Formula	Functional	Result
selenium incorporated interstitially in an amorphous Ti0.50Si0.50 film contacting Si (site 1 of sample 7, with 2 titanium and 4 silicon neighbors)	PET-MAD (a learned potential, unrelaxed)	dopant segregation energy referenced to the bulk 2.23 eV
phosphorus impurity occupying silicon site 1 in plane 4, surrounded by 4 Si, at an amorphous Ti0.50Si0.50 contact on silicon (sample 3)	r2SCAN	ΔV on dopant incorporation 2.66 Å^3; energy change remaining after removal of the dopant 0.0016 eV; unrecovered volume change after removing the dopant (magnitude) 0.014 Å^3